{"formula": "Pd5TaZn4(110) surface", "sg": "P4/mmm", "case": "4.0-Å-thick slab", "xc": "DFT (PBEsol)", "surface energy [J/m²]": 1.83}
{"formula": "WPt3Ni", "sg": "C2/c", "case": "(010) surface, 13.7 Å film", "xc": "HSE06 hybrid DFT", "remark": "doubtful: it includes the strain energy of another functional's geometry", "surface energy [J/m²]": 2.43}
{"formula": "Cs2I3K(11-20) surface", "sg": "P-3m1", "case": "10.5-Å-thick slab", "xc": "r2SCAN+D3(BJ)+SOC", "surface energy [J/m²]": 0.21}
{"formula": "beta-silver gallium oxide(100) surface", "case": "8.2-Å-thick slab", "xc": "r2SCAN+rVV10", "remark": "doubtful: it includes the strain energy of another functional's geometry", "surface energy [J/m²]": 1.15}